## GeNa$_{6}$O (P$\bar{6}$m2)
SevenNet-l3i5 (machine-learned potential) results
enthalpy of formation: -0.3 eV/atom

## C$_{2}$NbSi (P3m1)
PET-OMat-S (machine-learned potential) results
enthalpy of formation: 0.1 eV/atom

## Y3GaN4 (P-43m)
PET-MAD-S 1.6 (machine-learned potential) results
enthalpy of formation: -1.3 eV/atom

## AgBr$_{6}$K$_{2}$W (Fm$\bar{3}$m)
GGA-PBEsol results
enthalpy of formation: -0.8 eV/atom

## B$_{4}$Fe$_{3}$Mn (Pm)
GGA-PBEsol results
enthalpy of formation: -0.5 eV/atom

## H$_{2}$Na$_{5}$P$_{6}$Sb$_{5}$ (Cm)
PBEsol+D3(BJ) results
remark: doubtful: it includes the strain energy of another functional's geometry
enthalpy of formation: 0.0 eV/atom

## ordered Si$_{0.5}$Ge$_{0.5}$ (I$\bar{4}$m2)
r²SCAN results
remark: doubtful: it includes the strain energy of another functional's geometry
enthalpy of formation: 0.5 eV/atom

## L21 GeMnNi$_{2}$
GGA-PBEsol results
enthalpy of formation: -0.2 eV/atom